Simulation summary

According to r2SCAN+rVV10, a shorted capacitor of polar (Pca21) Hf0.5Zr0.5O2 (001) between N-ended VN(111) electrodes (8 cation planes thick, ordered alloy, rock-salt VN strained to fit the film, abrupt single-domain model, polarization counted from cubic fluorite, at the interface that the polarization points toward) (remark: not checked against measurements; an electrode reconstructed; the film reconstructed here) has a N_contacts/A for Zr(film)–N(electrode) of 8.8 per nm², a d_min(Zr_film–N_electrode) of 2.21 Å, a mean contact distance d(Zr_film–N_electrode) of 2.46 Å, a N_contacts/A for Zr(film)–V(electrode) of 10.1 per nm², a shortest contact distance between film Zr and electrode V atoms of 2.87 Å and an average length of interfacial contacts between Zr atoms of the film and V atoms of the electrode of 3.29 Å.
According to r2SCAN+rVV10, a shorted capacitor of polar (Pca21) Hf0.5Zr0.5O2 (001) between NbN(110) electrodes (8 cation planes thick, ordered alloy, rock-salt NbN strained to fit the film, abrupt single-domain model, polarization counted from cubic fluorite, at the interface that the polarization points away from) (remark: not checked against measurements; the film reconstructed here) has a N_contacts/A for Zr(film)–N(electrode) of 3.8 per nm², a d_min(Zr_film–N_electrode) of 2.43 Å, a mean contact distance d(Zr_film–N_electrode) of 2.60 Å, a N_contacts/A for Zr(film)–Nb(electrode) of 10.1 per nm², a d_min(Zr_film–Nb_electrode) of 2.90 Å and a mean contact distance d(Zr_film–Nb_electrode) of 3.44 Å.